{"compound": "*CH3OH → *CH3O + *H on C2H5*-precovered Ru(0001), 5.9 C2H5* nm⁻²", "system": "1.02 nm² of surface per periodic cell", "method": "harmonic transition-state theory on r2SCAN+rVV10//rev-vdW-DF2", "remark": "the same calculation in rev-vdW-DF2 missed its lab check on clean surfaces' barriers", "log10 of the forward rate constant in s⁻¹ (200 °C)": 4.5, "log10 of the forward rate constant in s⁻¹ (300 °C)": 5.7, "log10 of the forward rate constant in s⁻¹ (400 °C)": 6.6, "log10 of the backward rate constant in s⁻¹ (300 °C, per site at unit coverages)": 3.2, "log10 of the reaction probability per collision from the gas (300 °C, if the layer doesn't block it)": -6.5}
{"compound": "surface step Al(C2H5)3Cl* + Cu* → Al(C2H5)2Cl* + Cu(C2H5)* on the Al/Cu-terminated (101) surface of θ-CuAl2", "method": "harmonic transition-state theory on RPBE//rev-vdW-DF2", "remark": "only an estimate, as no saddle converged", "log10 of the forward rate constant in s⁻¹ (200 °C, per site at unit coverages)": 6.6, "log10 of the forward rate constant in s⁻¹ (300 °C, per site at unit coverages)": 7.5, "log10 of the forward rate constant in s⁻¹ (400 °C, per site at unit coverages)": 8.1, "log10 of the backward rate constant in s⁻¹ (300 °C, per site at unit coverages)": 4.2}
{"compound": "surface reaction CH3OH* + Cl* ⟶ CH3O* + HCl* on the Rh(100) slab", "method": "harmonic transition-state theory on r2SCAN+rVV10//rev-vdW-DF2", "remark": "the same calculation in rev-vdW-DF2 missed its lab check on barriers; freeing the products takes more than this barrier; the path's real top is probably higher; only an estimate, as no saddle converged; a reactant or product has no intact minimum", "log10 of the forward rate constant in s⁻¹ (200 °C, per site at unit coverages)": -1.6, "log10 of the forward rate constant in s⁻¹ (300 °C, per site at unit coverages)": 1.1, "log10 of the forward rate constant in s⁻¹ (400 °C, per site at unit coverages)": 3.1}
{"compound": "the reaction MoH2Cp2* → MoH2(cyclo[CCHCHCHCH])(Cp)* + H* on Mo(110) precovered with 4.6 H per nm²", "system": "1.75 nm² cell", "method": "harmonic transition-state theory on r2SCAN+rVV10//rev-vdW-DF2", "remark": "the same calculation in rev-vdW-DF2 missed its lab check on clean surfaces' barriers; an adsorbate's ring lies on the surface, and has nearly left its metal; may be too fast, as any rise to the separated fragments isn't counted", "log10 of the forward rate constant in s⁻¹ (200 °C)": 4.6, "log10 of the forward rate constant in s⁻¹ (300 °C)": 6.1, "log10 of the forward rate constant in s⁻¹ (400 °C)": 7.2}
{"compound": "reaction Al(C2H5)(Cp)* → Al(Cp)* + C2H5* on Al-terminated NiAl(100)", "method": "harmonic transition-state theory on RPBE//rev-vdW-DF2", "remark": "an adsorbate's ring lies on the surface, and has nearly left its metal", "log10 of the forward rate constant in s⁻¹ (200 °C)": 2.2, "log10 of the forward rate constant in s⁻¹ (300 °C)": 3.9, "log10 of the forward rate constant in s⁻¹ (400 °C)": 5.2, "log10 of the backward rate constant in s⁻¹ (300 °C, per site at unit coverages)": 1.9}
{"compound": "the reaction Ti(CH3)Cl3* + Al* → Ti(CH3)Cl2* + AlCl* on Al-terminated Al3Ti(110) precovered with 17.1 Al per nm²", "system": "1.4 nm² cell", "method": "harmonic transition-state theory on optB88-vdW//rev-vdW-DF2", "remark": "the same calculation in rev-vdW-DF2 missed its lab check on clean surfaces' barriers; the surface itself rearranges; the layer rearranges into a higher form than its reference, and a lower one may exist; the program warned about an electronic state; the barrier may be too low, as DFT didn't follow the whole path; DFT didn't follow the whole path; may be too fast, as any rise to the separated fragments isn't counted", "log10 of the forward rate constant in s⁻¹ (200 °C, per site at unit coverages)": 10.2, "log10 of the forward rate constant in s⁻¹ (300 °C, per site at unit coverages)": 10.6, "log10 of the forward rate constant in s⁻¹ (400 °C, per site at unit coverages)": 10.8}
{"compound": "reaction TiCpCl3* + SiCl3* → TiCpCl2* + SiCl4* on Si-terminated C49-TiSi2(021) (axes a < c < b)", "method": "harmonic transition-state theory on optB88-vdW//rev-vdW-DF2", "remark": "the same calculation in rev-vdW-DF2 missed its lab check on barriers; an adsorbed state has a lower form, perhaps behind a barrier; a lower path, on which other bonds change too, may exist", "log10 of the forward rate constant in s⁻¹ (200 °C, per site at unit coverages)": -3.7, "log10 of the forward rate constant in s⁻¹ (300 °C, per site at unit coverages)": -1.0, "log10 of the forward rate constant in s⁻¹ (400 °C, per site at unit coverages)": 1.0}
{"compound": "the reaction Ir(CH2CHCHCH2)(Cp)* + O* → Ir(CH2CHCHCH)(Cp)* + OH* on Ir(100)", "method": "harmonic transition-state theory on rev-vdW-DF2", "remark": "this method missed its lab check on barriers; the path may rise further; a lower path, on which other bonds change too, may exist; only an estimate, as no saddle converged", "log10 of the forward rate constant in s⁻¹ (200 °C, per site at unit coverages)": 6.3, "log10 of the forward rate constant in s⁻¹ (300 °C, per site at unit coverages)": 7.3, "log10 of the forward rate constant in s⁻¹ (400 °C, per site at unit coverages)": 8.0, "log10 of the backward rate constant in s⁻¹ (300 °C, per site at unit coverages)": -24.7}
{"compound": "the reaction IrCl(CO)3* → Ir(CO)3* + Cl* on Si-terminated IrSi(011) (axes b < a < c) precovered with 7.6 I per nm²", "system": "1.57 nm² cell", "method": "harmonic transition-state theory on RPBE//rev-vdW-DF2", "remark": "the saddle has no imaginary mode on a rigid slab; the layer rearranges into a higher form than its reference, and a lower one may exist; may be too fast, as any rise to the separated fragments isn't counted; the reactant is unbound in this method, so this means little", "log10 of the forward rate constant in s⁻¹ (200 °C)": -27.5, "log10 of the forward rate constant in s⁻¹ (300 °C)": -20.9, "log10 of the forward rate constant in s⁻¹ (400 °C)": -16.3}
{"compound": "elementary step H2* → 2 H* on the Al/Sc-terminated (111) surface of Al3Sc bearing 8.6 preadsorbed Cl per nm²", "system": "1.16 nm² of surface per periodic cell", "method": "harmonic transition-state theory on RPBE//rev-vdW-DF2", "log10 of the forward rate constant in s⁻¹ (200 °C)": 0.8, "log10 of the forward rate constant in s⁻¹ (300 °C)": 2.3, "log10 of the forward rate constant in s⁻¹ (400 °C)": 3.3, "log10 of the backward rate constant in s⁻¹ (300 °C, per site at unit coverages)": 3.7, "log10 of the reaction probability per collision from the gas (300 °C, if the layer doesn't block it)": -9.7}
{"compound": "reaction WH2Cp2* → WH2(Cp)* + (Cp)* on W(110)", "method": "harmonic transition-state theory on rev-vdW-DF2", "remark": "this method missed its lab check on barriers; an adsorbate's ring lies on the surface, and has nearly left its metal; the barrier may be too low, as DFT didn't follow the whole path; the barrier may be far too high, as the path may not begin at the reactant's lowest pose; it probably has a faster way to split", "log10 of the forward rate constant in s⁻¹ (200 °C)": 8.0, "log10 of the forward rate constant in s⁻¹ (300 °C)": 8.8, "log10 of the forward rate constant in s⁻¹ (400 °C)": 9.4}
{"compound": "reaction Al(C2H5)2(Cp)* → Al(C2H5)2* + (Cp)* on Al/Rh-terminated RhAl(110)", "method": "harmonic transition-state theory on rev-vdW-DF2", "remark": "this method missed its lab check on barriers; an adsorbate's ring lies on the surface, and has nearly left its metal", "log10 of the forward rate constant in s⁻¹ (200 °C)": 7.6, "log10 of the forward rate constant in s⁻¹ (300 °C)": 8.8, "log10 of the forward rate constant in s⁻¹ (400 °C)": 9.7}
{"compound": "reaction dmap* → CH3N(CH3)CH2C(CH3)O* + H* on Al/Cu-terminated η2-CuAl(001) (axes b < c < a)", "system": "dmap: 1-dimethylamino-2-propoxide", "method": "harmonic transition-state theory on RPBE//rev-vdW-DF2", "log10 of the forward rate constant in s⁻¹ (200 °C)": -2.0, "log10 of the forward rate constant in s⁻¹ (300 °C)": 0.6, "log10 of the forward rate constant in s⁻¹ (400 °C)": 2.5, "log10 of the backward rate constant in s⁻¹ (300 °C, per site at unit coverages)": 3.0}
{"compound": "elementary step Mo(NH2)(PF3)4* → Mo(NH2)(PF3)3* + PF3* on the Mo/N termination of β-Mo2N(001)", "method": "harmonic transition-state theory on r2SCAN+rVV10//rev-vdW-DF2", "remark": "the same calculation in rev-vdW-DF2 missed its lab check on barriers; only an estimate, as no saddle converged", "log10 of the forward rate constant in s⁻¹ (200 °C)": 11.2, "log10 of the forward rate constant in s⁻¹ (300 °C)": 11.5, "log10 of the forward rate constant in s⁻¹ (400 °C)": 11.7, "log10 of the backward rate constant in s⁻¹ (300 °C, per site at unit coverages)": 3.9}
{"compound": "surface reaction SiCl4(ads) → SiCl3(ads) + Cl(ads) on CoSi(100) (Co/Si termination, Co precoverage 20.5 nm⁻²)", "system": "1.17 nm² of surface per periodic cell", "method": "harmonic transition-state theory on r2SCAN+rVV10//rev-vdW-DF2", "remark": "the same calculation in rev-vdW-DF2 missed its lab check on clean surfaces' barriers; the energy of spin polarization is rev-vdW-DF2's; the slab's lower magnetic state isn't used; may be too fast, as any rise to the separated fragments isn't counted; further bonds break past the saddle", "log10 of the forward rate constant in s⁻¹ (200 °C)": 9.9, "log10 of the forward rate constant in s⁻¹ (300 °C)": 10.4, "log10 of the forward rate constant in s⁻¹ (400 °C)": 10.7, "log10 of the reaction probability per collision from the gas (300 °C)": 0.0}
{"compound": "reaction Si3H8* → SiH3SiH2* + SiH3* on Ni/Si-terminated NiSi(111) precovered with 1.9 Me-amd per nm²", "system": "1.54 nm² cell, Me-amd: N,N'-dimethylacetamidinate", "method": "harmonic transition-state theory on r2SCAN+rVV10//rev-vdW-DF2", "remark": "the same calculation in rev-vdW-DF2 missed its lab check on clean surfaces' barriers; the layer rearranges into a higher form than its reference, and a lower one may exist; an adsorbed state may be short-lived; it may split as it lands; the search may have missed a lower arrangement of the layer; the barrier may be far too high, as the top wasn't joined to the reactant; no saddle, as the path falls straight to the products", "log10 of the forward rate constant in s⁻¹ (200 °C)": 6.5, "log10 of the forward rate constant in s⁻¹ (300 °C)": 7.4, "log10 of the forward rate constant in s⁻¹ (400 °C)": 8.0}
{"compound": "reaction AlH3(N(CH3)3)* → AlH3* + N(CH3)3* on Al-terminated RuAl(100) precovered with 2.5 Me-amd per nm²", "system": "1.61 nm² cell, Me-amd: N,N'-dimethylacetamidinate", "method": "harmonic transition-state theory on optB88-vdW//rev-vdW-DF2", "remark": "the same calculation in rev-vdW-DF2 missed its lab check on clean surfaces' barriers; only an estimate, as no saddle converged; may be too fast, as any rise to the separated fragments isn't counted", "log10 of the forward rate constant in s⁻¹ (200 °C)": 9.9, "log10 of the forward rate constant in s⁻¹ (300 °C)": 10.6, "log10 of the forward rate constant in s⁻¹ (400 °C)": 11.1}
{"compound": "the reaction Si2H6* + F* → SiH3SiH2* + HF* on Si/Ti-terminated Ti5Si3(0001)", "method": "harmonic transition-state theory on rev-vdW-DF2", "remark": "this method missed its lab check on barriers; the program warned about an electronic state; a much lower path may exist", "log10 of the forward rate constant in s⁻¹ (200 °C, per site at unit coverages)": -17.0, "log10 of the forward rate constant in s⁻¹ (300 °C, per site at unit coverages)": -11.6, "log10 of the forward rate constant in s⁻¹ (400 °C, per site at unit coverages)": -7.8, "log10 of the backward rate constant in s⁻¹ (300 °C, per site at unit coverages)": 5.9}
{"compound": "reaction Si3H8* → SiH3SiH2* + SiH3* on Si-terminated CoSi2(111) precovered with 3.4 acac per nm²", "system": "1.49 nm² cell, acac: acetylacetonate", "method": "harmonic transition-state theory on optB88-vdW//rev-vdW-DF2", "remark": "the same calculation in rev-vdW-DF2 missed its lab check on clean surfaces' barriers; the layer has a lower arrangement that the search missed; the barrier may be too low, as DFT didn't follow the whole path", "log10 of the forward rate constant in s⁻¹ (200 °C)": -1.1, "log10 of the forward rate constant in s⁻¹ (300 °C)": 1.0, "log10 of the forward rate constant in s⁻¹ (400 °C)": 2.5, "log10 of the reaction probability per collision from the gas (300 °C, if the layer doesn't block it)": -11.2}
{"compound": "reaction CH4* → CH3* + H* on Ni-terminated δ-Ni2Si(100) (axes b < a < c) precovered with 7.6 CH3 per nm²", "system": "1.05 nm² of surface per periodic cell", "method": "harmonic transition-state theory on r2SCAN+rVV10//rev-vdW-DF2", "remark": "the same calculation in rev-vdW-DF2 missed its lab check on clean surfaces' barriers; the layer rearranges into a higher form than its reference, and a lower one may exist; the search may have missed a lower arrangement of the layer", "log10 of the forward rate constant in s⁻¹ (200 °C)": -7.3, "log10 of the forward rate constant in s⁻¹ (300 °C)": -4.2, "log10 of the forward rate constant in s⁻¹ (400 °C)": -2.1, "log10 of the backward rate constant in s⁻¹ (300 °C, per site at unit coverages)": 11.4, "log10 of the reaction probability per collision from the gas (300 °C, if the layer doesn't block it)": -15.9}
{"compound": "loss of one H atom from adsorbed CH3CH2CH2 to the surface, forming CH3CHCH2* and H*, on Si-terminated Mo5Si3(110)", "method": "harmonic transition-state theory on r2SCAN+rVV10//rev-vdW-DF2", "remark": "the same calculation in rev-vdW-DF2 missed its lab check on barriers", "log10 of the forward rate constant in s⁻¹ (200 °C)": 1.4, "log10 of the forward rate constant in s⁻¹ (300 °C)": 3.3, "log10 of the forward rate constant in s⁻¹ (400 °C)": 4.8, "log10 of the backward rate constant in s⁻¹ (300 °C, per site at unit coverages)": -0.7}
{"compound": "surface reaction Si2H6(a) → 2 SiH3(a) on Si-terminated Mo3Si (110) precovered with 8.9 Si per square nanometre", "system": "1.35 nm² of surface per periodic cell", "method": "harmonic transition-state theory on optB88-vdW//rev-vdW-DF2", "remark": "the same calculation in rev-vdW-DF2 missed its lab check on clean surfaces' barriers", "log10 of the forward rate constant in s⁻¹ (200 °C)": 2.3, "log10 of the forward rate constant in s⁻¹ (300 °C)": 3.8, "log10 of the forward rate constant in s⁻¹ (400 °C)": 5.0, "log10 of the backward rate constant in s⁻¹ (300 °C, per site at unit coverages)": -4.8, "log10 of the reaction probability per collision from the gas (300 °C)": -6.5}
{"compound": "dissociation of adsorbed cyclo[CCHCH2CH2CHCHCH2CH] into cyclo[CCH2CH2CHCCHCH2CH]* and H* on Pt(111)", "method": "harmonic transition-state theory on RPBE//rev-vdW-DF2", "log10 of the forward rate constant in s⁻¹ (200 °C)": 7.0, "log10 of the forward rate constant in s⁻¹ (300 °C)": 8.0, "log10 of the forward rate constant in s⁻¹ (400 °C)": 8.7, "log10 of the backward rate constant in s⁻¹ (300 °C, per site at unit coverages)": 5.8}
{"compound": "reaction Al(EtCp)I2* → Al(EtCp)I* + I* on Al/Ir-terminated IrAl(110)", "method": "harmonic transition-state theory on r2SCAN+rVV10//rev-vdW-DF2", "remark": "the same calculation in rev-vdW-DF2 missed its lab check on barriers; an adsorbate's ring lies on the surface, and has nearly left its metal; DFT didn't follow the whole path", "log10 of the forward rate constant in s⁻¹ (200 °C)": 12.2, "log10 of the forward rate constant in s⁻¹ (300 °C)": 12.2, "log10 of the forward rate constant in s⁻¹ (400 °C)": 12.3, "log10 of the backward rate constant in s⁻¹ (300 °C, per site at unit coverages)": 7.8}